At the r²SCAN+rVV10 level, SnTaS3Se (P3m1) shows a cell volume per atom of 22 Å3/atom.

At the DFT-PBEsol level, Zr3AuN (Pm-3m, cubic) (remark: without LO-TO splitting) shows a highest Γ-point phonon frequency of 594 cm⁻¹.

At the DFT-HSE06 level, RuNi2Cu (P-6m2, hexagonal) ((11-20)-plane biaxial strain: -0.5%) shows a DOS near EF (about ±0.2 eV) of 0.624 states/eV per atom, an average Fermi velocity of 5.247 10⁵ m/s, an energy relative to the unstrained structure of 0.613 meV per atom and an average in-plane stress (σxx + σyy)/2 (tensile > 0) of -1.765 GPa.

According to DFT-PBEsol, InSc3Ag2 (P4/mmm) has a bulk elastic modulus of 86 GPa.